{"formula": "a 3-atom Cu cluster on Pt(111)", "case": "unreacted with the surface", "xc": "RPBE", "remark": "the same calculation in r2SCAN+rVV10 missed its lab check", "energy of the heaped or upright form less the flat-lying form [eV]": 1.06}
{"formula": "Ni_3 cluster on the clean α-Al2O3(0001) surface", "case": "adsorbed without reacting with the surface", "xc": "r2SCAN+rVV10", "remark": "this method missed its lab check; the heaped form may be barely stable, or a saddle; the flat form isn't level", "energy of the heaped or upright form less the flat-lying form [eV]": 0.80}
{"formula": "a 4-atom Mn cluster on bare TiN(111), ending in Ti", "case": "unreacted with the surface", "xc": "r2SCAN+rVV10", "remark": "this method missed its lab check; the slab's magnetism may be an artefact", "energy of the heaped or upright form less the flat-lying form [eV]": 1.46}
{"formula": "Fe3 cluster adsorbed on monolayer WSe2", "case": "adsorbed without reacting with the surface", "xc": "DFT (PBEsol)", "remark": "the same calculation in r2SCAN+rVV10 missed its lab check; the flat form isn't level", "energy of the heaped or upright form less the flat-lying form [eV]": -0.12}
{"formula": "a 4-atom Mo cluster on α-cristobalite SiO2(101) with 4.9 Si-H per nm²", "case": "unreacted with the surface", "xc": "rev-vdW-DF2", "remark": "the same calculation in r2SCAN+rVV10 missed its lab check; rests on an intact structure that is metastable against reacting with the surface; the flat form may be barely stable, or a saddle; the heaped form may be barely stable, or a saddle; the flat form isn't level", "energy of the heaped or upright form less the flat-lying form [eV]": -1.31}
{"formula": "a 6-atom Ir cluster on bare GaN(10-10)", "case": "unreacted with the surface", "xc": "rev-vdW-DF2", "remark": "the same calculation in r2SCAN+rVV10 missed its lab check; a larger cell may hold a lower, longer shape; rests on an intact structure that is metastable against reacting with the surface; the flat form isn't level", "energy of the heaped or upright form less the flat-lying form [eV]": 0.25}
{"formula": "Pt4 cluster on Cu(100)", "case": "adsorbed without reacting with the surface", "xc": "DFT (PBEsol)", "remark": "the same calculation in r2SCAN+rVV10 missed its lab check; a larger cell may hold a lower, longer shape", "energy of the heaped or upright form less the flat-lying form [eV]": 1.44}
{"formula": "6-atom tantalum cluster on an unsupported MoS2 monolayer with one out of 16 upper-layer S atoms missing", "case": "adsorbed without reacting with the surface", "xc": "rev-vdW-DF2", "remark": "the same calculation in r2SCAN+rVV10 missed its lab check; rests on an intact structure that is metastable against reacting with the surface; the flat form isn't level", "energy of the heaped or upright form less the flat-lying form [eV]": -1.87}
{"formula": "a 2-atom Ru cluster on Si(111), with one CH3 on each top Si atom", "case": "unreacted with the surface", "xc": "HSE06+D3(BJ)//r2SCAN+rVV10", "remark": "the same calculation in r2SCAN+rVV10 missed its lab check; may include a change of the surface itself; a much lower form may have been missed; rests on an intact structure that is metastable against reacting with the surface; the flat form isn't level", "energy of the heaped or upright form less the flat-lying form [eV]": -0.08}
{"formula": "Ag5 cluster on Ru(0001)", "case": "adsorbed without reacting with the surface", "xc": "DFT (PBEsol)", "remark": "the same calculation in r2SCAN+rVV10 missed its lab check", "energy of the heaped or upright form less the flat-lying form [eV]": 0.70}
{"formula": "Pt_3 cluster on the clean W-terminated WC(0001) surface", "case": "adsorbed without reacting with the surface", "xc": "r2SCAN+rVV10", "remark": "this method missed its lab check", "energy of the heaped or upright form less the flat-lying form [eV]": 2.64}
{"formula": "supported Co_4 cluster on θ-TaN(0001) terminated by a complete NH layer at the next N positions", "case": "adsorbed without reacting with the surface", "xc": "DFT (PBEsol)", "remark": "the same calculation in r2SCAN+rVV10 missed its lab check; a lower flat form between the capping groups may have been missed; its magnetic state differs between methods; an idealized termination", "energy of the heaped or upright form less the flat-lying form [eV]": -5.01}
{"formula": "a 4-atom Cu cluster on β-Si3N4(10-10) with 4.5 NH2 and 4.5 NH per nm²", "case": "unreacted with the surface", "xc": "DFT (PBEsol)", "remark": "the same calculation in r2SCAN+rVV10 missed its lab check; may include a change of the surface itself; an atom lies within the surface", "energy of the heaped or upright form less the flat-lying form [eV]": 0.02}
{"formula": "a 5-atom Cu cluster on bare monoclinic HfO2(-111)", "case": "unreacted with the surface", "xc": "DFT (PBEsol)", "remark": "the same calculation in r2SCAN+rVV10 missed its lab check", "energy of the heaped or upright form less the flat-lying form [eV]": 0.56}
{"formula": "Ir4 cluster adsorbed on monolayer MoTe2", "case": "adsorbed without reacting with the surface", "xc": "r2SCAN+rVV10", "remark": "this method missed its lab check; rests on an intact structure that is metastable against reacting with the surface; the flat form isn't level", "energy of the heaped or upright form less the flat-lying form [eV]": -1.26}
{"formula": "W6 cluster adsorbed on monolayer WS2", "case": "adsorbed without reacting with the surface", "xc": "DFT (PBEsol)", "remark": "the same calculation in r2SCAN+rVV10 missed its lab check", "energy of the heaped or upright form less the flat-lying form [eV]": -3.57}
{"formula": "Pt2 cluster on W(110)", "case": "adsorbed without reacting with the surface", "xc": "DFT (PBEsol)", "remark": "the same calculation in r2SCAN+rVV10 missed its lab check", "energy of the heaped or upright form less the flat-lying form [eV]": 3.90}
{"formula": "5-atom Rh cluster on the bare NiAl(110) surface", "case": "adsorbed without reacting with the surface", "xc": "RPBE", "remark": "the same calculation in r2SCAN+rVV10 missed its lab check", "energy of the heaped or upright form less the flat-lying form [eV]": 1.14}
{"formula": "6-atom Ag cluster on the bare ZrN(100) surface", "case": "adsorbed without reacting with the surface", "xc": "DFT (PBEsol)", "remark": "the same calculation in r2SCAN+rVV10 missed its lab check; a larger cell may hold a lower, longer shape", "energy of the heaped or upright form less the flat-lying form [eV]": 0.29}
{"formula": "a 6-atom Sn cluster on Ta(110)", "case": "unreacted with the surface", "xc": "r2SCAN+rVV10", "remark": "this method missed its lab check", "energy of the heaped or upright form less the flat-lying form [eV]": 1.19}
{"formula": "5-atom Au cluster on the bare TaC(100) surface", "case": "adsorbed without reacting with the surface", "xc": "RPBE", "remark": "the same calculation in r2SCAN+rVV10 missed its lab check; a larger cell may hold a lower, longer shape", "energy of the heaped or upright form less the flat-lying form [eV]": 0.60}
{"formula": "Cu_6/Ge(100)-p(2×2), clean, asymmetric dimers", "case": "adsorbed without reacting with the surface", "xc": "DFT (PBEsol)", "remark": "the same calculation in r2SCAN+rVV10 missed its lab check; an atom lies within the surface", "energy of the heaped or upright form less the flat-lying form [eV]": -0.16}
{"formula": "a 6-atom W cluster on bare α-MoO3(010)", "case": "unreacted with the surface", "xc": "HSE06+D3(BJ)//r2SCAN+rVV10", "remark": "the same calculation in r2SCAN+rVV10 missed its lab check; an atom lies within the surface; rests on an intact structure that is metastable against reacting with the surface; the program warned about an electronic state; the flat form may be barely stable, or a saddle; the flat form isn't level", "energy of the heaped or upright form less the flat-lying form [eV]": -2.80}